First-principles data

| formula | case | method | result |
|---|---|---|---|
| [Sc(NH2OH)(H2O)6]3+ cation in aqueous media | capped octahedral, singlet, ligand bound by 1 O on N, protonated at amine N; ligand, in any protonation state: hydroxylamine | ωB97M-V/SMD//B3LYP-D4 with no outer waters | intrinsic atomic orbital partial charge on scandium 1.49 e; q_IAO(NH2OH ligand) 0.34 e; IAO charge per coordinated H2O (avg.) 0.19 e; intrinsic atomic orbital (IAO) charge of the most positive hydrogen 0.444 e |
| aqueous [Sc(C4H4O6)(H2O)4]⁺ ion | pentagonal bipyramidal, singlet, ligand bound by 1 alcohol OH and 2 carboxyl O, protonated at alcohol O and coordinated alcohol O; ligand, in any protonation state: L-tartrate | ωB97M-V/SMD//B3LYP-D4 with no outer waters | intrinsic atomic orbital partial charge on scandium 1.43 e; intrinsic atomic orbital charge on the L-tartrate ligand -1.20 e; IAO charge per coordinated H2O (avg.) 0.19 e; intrinsic atomic orbital (IAO) charge of the most positive hydrogen 0.445 e |